Calculated properties

| Formula | Symmetry | System | Theory | Remark | Result |
|---|---|---|---|---|---|
| Mg2Sc2Ir4B | I4/mmm | substitutional N on the B site, 1 in 4 | LDA | - | average DOS within approximately ±0.4 eV of the Fermi level 0.266 states/eV per atom |
| Y4SiAsS2 | P2/m | substitutional Sn on the Si site, 1 in 4 | PBEsol | - | average DOS within approximately ±0.4 eV of the Fermi level 0.258 states/eV per atom |
| δ-Al3Ni2 | P-3m1 | Pt substituting for Ni, 1 in 12 | LDA | - | average DOS within approximately ±0.4 eV of the Fermi level 0.284 states/eV per atom |
| Sr2RhNi3Sb4 | P-4m2 | neutral Ni vacancy (5-fold site), 30-atom cell | PBEsol | - | average DOS within approximately ±0.4 eV of the Fermi level 0.623 states/eV per atom |
| La2Ir3CoSi4 | P-4m2 | neutral Si vacancy (next to 2 Co, 2 Ir and 1 Si), 30-atom cell | HSE06 | - | average DOS within approximately ±0.4 eV of the Fermi level 0.348 states/eV per atom |
| LaPt2Ge | Pnma | - | optPBE-vdW | - | average DOS within approximately ±0.4 eV of the Fermi level 0.367 states/eV per atom |
| Hf2RhAu3 | P4mm | neutral Rh vacancy, 24-atom cell | optB88-vdW | - | average DOS within approximately ±0.4 eV of the Fermi level 0.419 states/eV per atom |
| Y3Ru4Bi | C2/m | - | WC | - | average DOS within approximately ±0.4 eV of the Fermi level 0.699 states/eV per atom |
| Mg5In | C2/m | - | r2SCAN | doubtful | average DOS within approximately ±0.4 eV of the Fermi level 0.362 states/eV per atom |
| inverse spinel Fe3O4 | - | substitutional Re on the Fe site (6-fold site), 16.7% Re | r2SCAN | doubtful | average DOS within approximately ±0.4 eV of the Fermi level 0.570 states/eV per atom; DOS spin polarization near E_F -97.39 %; total spin magnetic moment of the cell 19 μB; maximum atom-resolved spin moment 3.693 μB |
| Zr9Mo4O3 | P6_3/mmc | substitutional Hf on the Zr site (14-fold site), 1 in 18 | r2SCAN+D3(BJ)-ATM | - | average DOS within approximately ±0.4 eV of the Fermi level 0.628 states/eV per atom |
| Fe4TiSi3 | P4/mmm | substitutional Sb on the Si site (site 3 of 3), 1 in 12 | PBEsol | - | average DOS within approximately ±0.4 eV of the Fermi level 0.581 states/eV per atom |
| Pt3Pd13 | Amm2 | - | r2SCAN | - | average DOS within approximately ±0.4 eV of the Fermi level 1.605 states/eV per atom |
| Ca2S | R-3m | neutral Ca vacancy (3-fold site), 24-atom cell | PBEsol | - | average DOS within approximately ±0.4 eV of the Fermi level 0.472 states/eV per atom |
| Sc3Pt7Si4 | P-1 | - | HSE06 | - | average DOS within approximately ±0.4 eV of the Fermi level 0.295 states/eV per atom |
| Zr4MoIr3 | I4/mmm | neutral Ir-on-Zr antisite, 32-atom cell | r2SCAN+D3(BJ)-ATM | - | average DOS within approximately ±0.4 eV of the Fermi level 0.538 states/eV per atom |
| Pd4Ag3 | Immm | - | r2SCAN+SOC | - | average DOS within approximately ±0.4 eV of the Fermi level 0.780 states/eV per atom |
| CaYPd5Ge2 | P4/mmm | substitutional Al on the Ge site, 1 in 8 | PBEsol | - | average DOS within approximately ±0.4 eV of the Fermi level 0.481 states/eV per atom |
| Ti5InBi2 | I4/mcm | - | PBEsol | - | average DOS within approximately ±0.4 eV of the Fermi level 1.031 states/eV per atom; Voigt–Reuss–Hill shear modulus 53.79 GPa; Hill-averaged Young's modulus 139.3 GPa; c11 208.7 GPa; c12 94.15 GPa; c13 56.76 GPa |
| Ba3ScTi2O9 | P-3m1 | - | r2SCAN | doubtful | average DOS within approximately ±0.4 eV of the Fermi level 0.434 states/eV per atom; maximum atom-resolved spin moment 0.201 μB |
| Hf3AlN | Cmcm | substitutional Bi on the Hf site (15-fold site), 1 in 18 | OFR2 | - | average DOS within approximately ±0.4 eV of the Fermi level 0.503 states/eV per atom |
| Lu3Au5 | P-62m | - | OFR2 | - | average DOS within approximately ±0.4 eV of the Fermi level 0.513 states/eV per atom |
| Ba2IrZn6 | P-3m1 | - | BLYP | - | average DOS within approximately ±0.4 eV of the Fermi level 0.526 states/eV per atom |
| Mg6PtIn2 | P31m | substitutional Cd on the In site, 1 in 12 | HSE06 | - | average DOS within approximately ±0.4 eV of the Fermi level 0.309 states/eV per atom |
| AlB2 | P6/mmm | substitutional Pt on the Al site, 1 in 24 | r2SCAN | - | average DOS within approximately ±0.4 eV of the Fermi level 0.131 states/eV per atom |
| BaCa2Au2 | I4/mmm | - | r2SCAN | - | average DOS within approximately ±0.4 eV of the Fermi level 0.703 states/eV per atom |
| TiAu2 | I4/mmm | substitutional Rh on the Au site, 1 in 18 | BEEF-vdW | - | average DOS within approximately ±0.4 eV of the Fermi level 0.658 states/eV per atom; DOS spin polarization near E_F 15.23 %; total spin magnetic moment of the cell 1.908 μB; maximum atom-resolved spin moment 0.413 μB |
| NbVP | P31m | Mn substituting for V, 1 in 9 | LDA | - | average DOS within approximately ±0.4 eV of the Fermi level 0.620 states/eV per atom |
| La4RuSn | C2/c | substitutional Sr on the La site (next to 8 La, 2 Ru and 2 Sn), 1 in 16 | HSE06 | doubtful: the cells may differ in a second way, such as a distortion that only some of them made, so their differences needn't come from the stated change | average DOS within approximately ±0.4 eV of the Fermi level 0.714 states/eV per atom |
| CaPd2P2 | P2/m | neutral B interstitial, 30-atom cell | r2SCAN+SOC | - | average DOS within approximately ±0.4 eV of the Fermi level 0.300 states/eV per atom |
| Mg5Pd4Sn | P4/mmm | - | r2SCAN+D3(BJ) | - | average DOS within approximately ±0.4 eV of the Fermi level 0.283 states/eV per atom |
| Ag7Al | Fm-3m | substitutional Si on the Al site, 1 in 4 | PBEsol | - | average DOS within approximately ±0.4 eV of the Fermi level 0.252 states/eV per atom |